{"compound": "Ga2CuAgO4(11-20) surface", "space_group": "P-6m2", "system": "6.0 Å thick layer", "method": "SevenNet-0+D3(BJ) (machine-learned potential)", "E_surf [J/m²]": 1.10}
{"compound": "GaInS2", "space_group": "R3m", "system": "freestanding sheet, N = 2 layers", "method": "PBE+D3(BJ)", "average nearest-neighbor distance [angstrom]": 2.447, "geometric thickness (center to center of the outermost atoms) [angstrom]": 12.86, "average layer-to-layer distance [angstrom]": 7.920}
{"compound": "Al4TeSe2S", "space_group": "P3m1", "system": "point defect V_S⁰, 32 atoms per supercell", "method": "PBE+D3(BJ)", "mean outward NN displacement Δr around the defect [angstrom]": -0.131, "maximum displacement of a host atom from its unrelaxed position [angstrom]": 0.133}
{"compound": "Be3ZnS2Se2", "space_group": "R3m", "method": "PET-OMat-S (machine-learned potential)", "bulk modulus B [GPa]": 74}
{"compound": "LaCsAsCl", "space_group": "R3m", "system": "point defect S_Cl, 1 in every 7 substituted", "method": "PBEsol", "remark": "doubtful", "M_tot per cell [μ_B]": 0.000, "largest single-site spin moment (m_max) [μ_B]": 0.000}
{"compound": "chalcopyrite SnZnP2(110) surface", "space_group": "I-42d", "system": "7.9 Å thick layer", "method": "PBE", "remark": "doubtful: it includes the strain energy of another functional's geometry", "E_surf [J/m²]": 0.74}
{"compound": "ilmenite-type MgSnO3", "space_group": "R-3", "system": "(0001) surface, 9.4 Å film", "method": "PBEsol", "ionisation energy [eV]": 6.15}
{"compound": "Al3N2As", "space_group": "Imm2", "system": "point defect As_Al⁰ (4-fold site), 30-atom supercell, referenced to the pure elements", "method": "PBE+D3(BJ)", "remark": "doubtful: it includes the strain energy of another functional's geometry", "defect formation energy [eV]": 2.41}
{"compound": "CuCo2", "space_group": "P-3m1", "method": "PBEsol", "remark": "without LO-TO splitting", "highest-frequency Γ mode without LO–TO splitting [cm^-1]": 299}
{"compound": "tolbachite (CuCl2)", "space_group": "C2/m", "system": "sheet, 3 layers", "method": "PBE0", "magnetization M [μ_B/atom]": 0.33}
{"compound": "GaInAl4N6", "space_group": "Cm", "method": "PBEsol", "electron effective mass m* [m0]": 0.27}
{"compound": "Co3Ni5Ge5Si3", "space_group": "Pm", "method": "PW91", "near-Fermi-level density of states (DOS, window half-width ≈ 0.4 eV) [states/eV per atom]": 0.376}
{"compound": "CoAl3", "space_group": "Pm-3m", "system": "(111) surface, 13.0 Å film", "method": "PBEsol", "near-Fermi-level density of states (DOS, window half-width ≈ 0.2 eV) [states/eV per atom]": 0.453}
{"compound": "Al2Mg3O6", "space_group": "R3m", "system": "point defect Sb_Mg (site 2 of 3), 1 in every 12 substituted", "method": "PBE0", "calculated widest gap in the density of states around E_F [eV]": 1.959, "calculated gap between the highest occupied and lowest unoccupied levels [eV]": 1.214, "M_tot per cell [μ_B]": 1, "largest single-site spin moment (m_max) [μ_B]": 0.237}
{"compound": "NaI", "space_group": "Fm-3m", "system": "Te substituting for I, 6.25% Te", "method": "PBE", "M_tot per cell [μ_B]": 1, "largest single-site spin moment (m_max) [μ_B]": 0.301}
{"compound": "Al5InP4As2", "space_group": "Cm", "method": "PBE", "remark": "doubtful", "electron effective mass m* [m0]": 0.34}